Computed values

| compound | symmetry | case | functional | Seebeck coefficient at 600 K (doping 1e+18 per cm³) [μV/K] | Seebeck coefficient at 600 K (doping 1e+19 per cm³) [μV/K] | Seebeck coefficient at 600 K (doping 1e+20 per cm³) [μV/K] | Seebeck coefficient at 600 K (doping 1e+21 per cm³) [μV/K] |
|---|---|---|---|---|---|---|---|
| SmAsO4 | I41/a | CB electrons | HSE06 | -604 | -412 | -254 | -134 |